DFT results

| Crystal | Symmetry | Functional | Theoretical band gap [eV] |
|---|---|---|---|
| potassium copper zinc fluoride KCuZnF₆ | Imma | r²SCAN | 0.91 |
| NiSBr | Pmmn | r2SCAN+rVV10 | 0.00 |
| NaY2PaS6 | R3 | HSE | 3.35 |
| zinc manganese oxide ZnMn₁₁O₁₆ | C222 | r2SCAN+U | 1.40 |